First-principles data

| formula | system | method | remark | C 1s core-level shift relative to C bonded to 3 H and N in gas-phase ZrCp(NMe2)3 [eV] |
|---|---|---|---|---|
| dried amorphous SiO2, with strained, exposed Si and 1.4 free OH per nm² | C atom (in C9H17N2Zr; bonded to 3 H and N; one of 4 alike) of reacted ZrCp(NMe2)3 (split into C9H17N2Zr (on O) and C2H6N (on Si)), coverage 0.69 per nm² | PBEsol ΔSCF on r2SCAN+rVV10 geometries | not checked against measurements; one small patch, and a learned potential made the glass; the surface is metastable, as it has a lower form; other products may be lower | -0.04 |